Formula & Space group & System & Theory & Remark & Result \\
\hline
Sn$_3$SSe$_5$ & P31m, no. 157 & - & rev-vdW-DF2 & - & hole mass (harmonic mean over directions) 0.642 m_e \\
In$_4$Ga$_2$P$_3$As$_3$ & Cm, no. 8 & - & PBE+rVV10L & doubtful: the gap is so narrow that the bands may be inverted & hole mass (harmonic mean over directions) 0.063 m_e \\
In6Se3TeS2 & Cm & - & r2SCAN+rVV10 & - & hole mass (harmonic mean over directions) 0.261 m_e; highest zone-centre vibration of the computed cell 289.0 cm⁻¹ \\
CaPbTi$_2$O$_5$S & Amm2, no. 38 & - & r2SCAN+rVV10 & doubtful & hole mass (harmonic mean over directions) 0.933 m_e \\
3R-MoS2 & R3m & sheet, 2 layers & PBEsol & - & hole mass (harmonic mean over directions) 1.084 m_e \\
Na2AgIn3S6 & C2/m & - & LDA & - & hole mass (harmonic mean over directions) 0.452 m_e \\
Y$_2$LuScO$_6$ & R3, no. 146 & - & PBE & doubtful & hole mass (harmonic mean over directions) 2.574 m_e \\
ScInGe$_2$O$_7$ & C2, no. 5 & - & PBE & - & hole mass (harmonic mean over directions) 1.566 m_e; shear modulus (Hill average) 50.12 GPa; Young's modulus (Hill average) 133.7 GPa; Poisson's ratio (Hill average) 0.334; longitudinal speed of sound in a polycrystal 6.486 km/s; transverse speed of sound in a polycrystal 3.238 km/s \\
Zn5CdW2N8 & P1 & - & PBEsol & - & hole mass (harmonic mean over directions) 1.384 m_e; energy of mixing from Zn3WN4 and Cd3WN4 in the Pmn21 structure 10.45 meV/atom \\
Mg$_2$CdZn$_3$Se$_6$ & P31m, no. 157 & - & PBE+D3(BJ)+U & - & hole mass (harmonic mean over directions) 0.381 m_e; energy of mixing from MgZnSe2 and CdZnSe2 in the P3m1 structure -0.797 meV/atom \\
ordered AlAs$_{0.25}$P$_{0.75}$ & P$\bar{4}$3m, no. 215 & - & LDA & - & hole mass (harmonic mean over directions) 0.299 m_e \\
ZrGeSi$_2$N$_4$O$_2$ & P1, no. 1 & - & LDA & - & hole mass (harmonic mean over directions) 1.488 m_e; energy of mixing from GeSiN2O and ZrSiN2O in the Cm structure 30.15 meV/atom \\
AgInI$_2$ & I4/mcm, no. 140 & - & LDA & - & hole mass (harmonic mean over directions) 0.353 m_e \\
Hf3S5Se & Cm & sheet, 2 layers & PBE+D3(BJ) & - & hole mass (harmonic mean over directions) 0.233 m_e \\
ordered Sn$_{0.5}$Ge$_{0.5}$Se$_{0.25}$S$_{0.5}$Te$_{0.25}$ & Pm, no. 6 & - & LDA & doubtful: the gap is so narrow that the bands may be inverted & hole mass (harmonic mean over directions) 0.268 m_e \\
ordered Sn$_{0.25}$Ge$_{0.75}$O$_2$ & C2/m, no. 12 & - & LDA & - & hole mass (harmonic mean over directions) 1.355 m_e \\